First-principles data

At the HSE06+D3(BJ) level, interstitial H near the interface of amorphous HfO2 on monolayer MoS2 (0.4 Å into the monolayer MoS2 from interface 2, bonded to 1 O at charge +1, bonded to 1 Hf at charge -1) (remark: one site in one model; one charge is only metastable; this method missed its lab check) shows a +1/0 transition energy above the valence-band top of single-layer MoS2 of 4.26 eV, an adiabatic (+1/0) trap level below the monolayer MoS2 conduction band of -2.14 eV, a trap energy E_T − E_V for the +1/0 transition, with respect to the a-HfO2 valence band of 5.18 eV, a trap depth below the conduction band of amorphous HfO2, +1/0 transition of 0.38 eV, a +1/-1 transition energy above the valence-band top of single-layer MoS2 of 3.01 eV and an adiabatic (+1/-1) trap level below the monolayer MoS2 conduction band of -0.89 eV.